Calculated properties

| crystal | symmetry | case | method | remark | result |
|---|---|---|---|---|---|
| Ti<sub>2</sub>Rh<sub>2</sub>AsP | P-4m2 | - | DFT-HSE06 | - | bulk modulus 188 GPa |
| InAl3P2Sb2 | R3m | (11-20) surface, 4.2 Å film | DFT-HSE06 | - | surface energy 0.50 J/m² |
| SnGeSi2O8 | P-4 | neutral Sn-on-Si antisite, 24-atom cell | DFT-HSE06 | - | mean outward shift of the defect site's first shell of neighbours 0.303 Å; largest shift of a host atom 0.324 Å |
| MoAl5 | P6322 | Cu substituting for Mo, 1 in 8 | DFT-HSE06 | doubtful | substitution energy 2.34 eV |
| Sc<sub>3</sub>Ir<sub>2</sub>Cu(110) surface | P4/mmm | 8.9 Å film | r²SCAN+D3(BJ)+SOC | doubtful: it includes the strain energy of another functional's geometry | surface energy 2.07 J/m² |
| Pd<sub>4</sub>Pt<sub>2</sub>Ge<sub>3</sub> | Amm2 | - | PET-OMat-S (machine-learned potential) | - | formation energy -0.50 eV per atom |
| Ti<sub>2</sub>Nb<sub>4</sub>CN<sub>5</sub> | P1 | B at the N position (site 1 of 5), 1 in 15 | DFT-PBEsol | - | density of states within about 0.4 eV of the Fermi level 0.413 states/eV per atom |
| K<sub>2</sub>H<sub>2</sub>FeOF<sub>5</sub> | C2/c | neutral vacancy on the F sublattice (site 3 of 3), 44-atom cell | HISS | - | calculated widest gap near the Fermi level 1.403 eV; calculated gap between filled and empty levels 1.249 eV; net spin moment of the cell 19 μB; largest spin moment on one atom 4.304 μB |